We ran DFT (r2SCAN) on Al2Cu2S2SeTe (#1) and found that its electron effective mass m* is 0.23 m0.
We ran DFT (r2SCAN) on substitutional Mo on the vanadium site in L12 Pd3V (11.1% Mo substitution) (remark: doubtful: the average over energy may be far from the value at the Fermi level itself, and can even change the other way) and found that its density of states within about 0.4 eV of the Fermi energy is 0.875 states/eV per atom and its spin polarization near the Fermi level is 63.31 %.
When Nb4PbTa4 (#44) is calculated with AM05 (remark: doubtful: it includes the strain energy of another functional's geometry), the formation energy per atom is 0.09 eV/atom.
We ran PET-OMat-S (machine-learned potential) on a neutral Si vacancy in TiIrSi (Pnma) (24-atom cell, from the pure elements) and found that its formation enthalpy is 3.16 eV.
When CoIrRu16 (#12) is calculated with WC, the density of states within about 0.4 eV of the Fermi energy is 1.087 states/eV per atom.
When GeP (#166) is calculated with r2SCAN+D3(BJ), the lattice constant a is 3.620 Å, the c is 22.85 Å, the calculated density is 3.981 g cm⁻³, the nearest-neighbor distance averaged over all atoms is 2.334 Å and the mean nearest-neighbour (NN) distance of germanium for a coordination number of 4 is 2.361 Å. Experimentally, GeP (tetragonal high-pressure phase (distorted NaCl), quenched, I4mm) has a density of 4.9 g/cm³ (X-ray density).
We ran N12-SX on the AgCs2F6Lu (110) surface (#225) (6.4 Å thick) and found that its calculated band-gap energy is 4.08 eV.
We ran DFT (r2SCAN) on substitutional Cr on the Fe site (4-fold site) in beta-ClFe2H3O3 (sublattice concentration 1/8) (remark: doubtful: the reference from which the result counts may be unsound) and found that its ΔE_sub is -1.30 eV.
We ran DFT (PBEsol) on CrN2W (#25) (-1.6% biaxial epitaxial strain on (001), i.e. {10-10} referred to the hexagonal parent cell) and found that its lattice constant a is 2.694 Å, its lattice parameter b is 2.727 Å and its c is 4.821 Å.
When substitutional Ta on the Hf site in ordered Hf0.5Zr1.5C (#164) (16.7% Ta substitution) is calculated with MS-B86bl, the density of states within about 0.4 eV of the Fermi energy is 0.762 states/eV per atom.
We ran SCAN on a freestanding sheet of bulk Janus 2H-MoSSe (N = 2 layers) and found that its electron effective mass m* is 0.47 m0.
We ran hybrid DFT (HSE06) on the Al2AsIn2Sb3 (11-20) surface (#156) (6.6 Å thick) and found that its calculated smallest valence-to-conduction band gap at the same k-point is 1.221 eV.
We ran r2SCAN+SOC on Cu3SbSe4 (#121) and found that its density of states within about 0.4 eV of the Fermi energy is 0.338 states/eV per atom.
We ran PET-OMAD-S (machine-learned potential) on Cu4Ag2Al9 (C2) and found that its mean atomic volume is 14.6 Å³/atom.
We ran DFT (r2SCAN) on the B2ErFe2 (100) surface (#139) (3.6 Å thick) (remark: doubtful: the cell isn't fully relaxed) and found that its density of states within about 0.2 eV of the Fermi energy is 1.041 states/eV per atom, its spin polarization near the Fermi level is -57.76 % and its max. atomic spin moment m_s is 2.738 Bohr magnetons.
When a neutral vacant Cd site in CdMgO4Zn2 (#160) (cell size N_atoms = 32) is calculated with HSEsol (remark: doubtful), the calculated widest DOS gap near the Fermi level E_F is 0.995 eV.
We ran r2SCAN+D3(BJ) on substitutional Sn on the Sb site (next to 3 Ga and 1 In) in Ga5InSb6 (#3) (sublattice concentration 1/12) and found that its calculated E_LUMO − E_HOMO is 0.000 eV.
We ran DFT-LDA on the MoSi2-type Al2Os (100) surface (9.5 Å thick) (remark: doubtful: it includes the strain energy of another functional's geometry) and found that its E_surf is 3.20 J m-2.
When the AuRu2Ti3 (101) surface (#123) (11.6 Å thick) is calculated with DFT (PBEsol), the E_surf is 2.41 J m-2.
We ran DFT (PBEsol) on the ordered Hf0.5Ti0.5N (10-10) surface (#164) (3.6 Å thick) and found that its calculated band-gap energy is 0.00 eV.
We ran DFT (r2SCAN) on the Al2C3Th2 (010) surface (#58) (5.8 Å thick) and found that its electron affinity (EA) is 3.03 eV.
When a (001) film of Fe4Zn3 (about 10 Å thick ({100} on the underlying cubic axes), with Hg for the outermost Zn) is calculated with SCAN+rVV10, the work function φ is 4.58 eV.
When the Ag4Cu (110) surface (#123) (8.0 Å thick) is calculated with r2SCAN+rVV10, the work function φ is 4.36 eV.
We ran HISS on the CdSe (100) surface (#59) (6.5 Å thick) and found that its electron affinity (EA) is 3.94 eV. When CdSe (wurtzite, P63mc) is measured, the electron affinity is 4.95 eV (300 K).